First-principles data

When the reaction Mo((CH3)3CN)2Cl2* + Al(CH3)3* → Mo((CH3)3CN)2Cl* + Al(CH3)3Cl* on Mo(110) is calculated with harmonic transition-state theory on optB88-vdW//rev-vdW-DF2 (remark: the same calculation in rev-vdW-DF2 missed its lab check on barriers; a pose with a barely broken bond is lower; only an estimate, as no saddle converged), the log10 of the reverse rate coefficient in s⁻¹ per surface site at 300 °C, for unit coverages of the reacting species is 10.0. We ran harmonic transition-state theory on r²SCAN+rVV10//rev-vdW-DF2 on the reaction Zn(Me-amd)(C2H5)* → Zn(Me-amd)* + C2H5* on Ru(0001) (Me-amd: N,N'-dimethylacetamidinate) (remark: the same calculation in rev-vdW-DF2 missed its lab check on barriers; no saddle, as the path falls straight to the products; a reactant or product has no intact minimum) and found that its log10 of the reverse rate coefficient in s⁻¹ per surface site at 300 °C, for unit coverages of the reacting species is 7.7.